With r2SCAN + SOC, we obtain for holes in ZnAlPSe [R3m] a Seebeck coefficient at 300 K (doping 1e+18 per cm³) of 509 μV/K, a Seebeck coefficient at 300 K (doping 1e+19 per cm³) of 318 μV/K, a Seebeck coefficient at 300 K (doping 1e+20 per cm³) of 158 μV/K and a Seebeck coefficient at 300 K (doping 1e+21 per cm³) of 61 μV/K.